Crystal	System	Theory	Remark	Mean Born effective charge of Si [e]	Mean Born effective charge of Hf [e]	Mean Born effective charge of Zr [e]	Mean Born effective charge of O [e]
tetragonal polymorph of Hf$_{0.5}$Zr$_{0.5}$O$_{2}$ (P42/nmc) with silicon replacing 6.25% of the host cations	polar-phase (111) in-plane lattice, ε$_{∥}$ = +2%, this phase in its lowest-energy epitaxial orientation, single quasirandom Hf$_{15}$Zr$_{15}$Si$_{2}$O$_{64}$ supercell	r2SCAN+rVV10	the tetragonal cell is distorted, and is tetragonal only on average	3.80	5.21	5.32	-2.59